compound	symmetry	case	method	remark	work function φ [eV]	experimental value
GeSb2Se2Te2	R3m	sheet, 2 layers	DFT (LDA)	doubtful	5.72	-
LiNbO2	P63/mmc	(11-20) surface, 4.4 Å film	DFT (PBEsol)	-	3.03	-
Au4Ag	R-3m	(10-11) surface, 5.0 Å film	DFT (PBE)	-	5.15	-
CdI2-type FeI₂	-	sheet, 3 layers	DFT (r2SCAN)	not the ground state	4.99	-
(001) C11b WSi₂ surface	-	15.6 Å film	DFT (PBEsol)	-	4.52	WSi2 (I4/mmm): work function 4.7 eV (approximate mid-value of reported values)
(10-10) δ′-NbN surface	-	12.8 Å film	DFT (LDA)	-	3.85	NbN (phase not stated): work function 3.92 eV
(10-10) hcp Sr surface	P6₃/mmc	3.6 Å film	r2SCAN+D4	-	2.57	Sr (phase not stated): work function 2.59 eV (polycrystal, not well substantiated, thermionic)
FeCoNi	-	(010) film, about 9 Å thick (on the ordered crystal's own axes), with Mn for the outermost Fe	DFT (r2SCAN)	-	4.37	-